With r²SCAN, we obtain for alpha-WB in I4$_{1}$/amd (face: (1 1 2), rich: B) a (112) surface energy γ for the lowest-energy termination at the boron-rich limit of 2.43 J m⁻² and a WF of the (112) termination with the lowest surface energy at the B-rich chemical potential limit of 4.78 eV.